DFT results

[PBE+U] Hg2V2OF6 in I41/amd: net spin moment = 0.00 μ_B/atom
[PBEsol] CoGa3 in P42/mnm: lattice parameter a = 6.168 angstrom, unit cell dimension c = 6.352 angstrom, density ρ = 7.369 g cm⁻³, average nearest-neighbor distance = 2.341 angstrom, shortest Ga nearest-neighbour distance = 2.337 angstrom, distance from Ga to its farthest first-shell neighbor = 2.849 angstrom [expt.: a = 6.26, c = 6.48 Å (CoGa3 type, tP16)]
[PBE] NbRu2Ir in Fm-3m: mean atomic volume = 15.2 Å3/atom
[r2SCAN] CdZnSSe in P3m1, +1.5% biaxial strain in the (0001) plane: hole conductivity effective mass (directional harmonic mean) = 0.389 m_0, E(ε) − E(0) = 3.178 meV/atom, mean biaxial stress (tension positive) = 1.514 GPa